DFT results

DFT-r2SCAN gives an indium-for-zirconium substitution in tetragonal ZrO<sub>2</sub> a Bader charge on In for defect charge state q = +1 of 2.04 e.